{"compound": "Cr4Fe2AlGa", "space_group": "No. 59", "method": "DFT-PBEsol", "D(E) averaged from about 0.4 eV below to about 0.4 eV above EF [states/eV per atom]": 0.828}
{"compound": "Sc4RhCu2In", "space_group": "No. 166", "system": "under 8 GPa", "method": "DFT-r2SCAN", "relative volume change [%]": -6.769}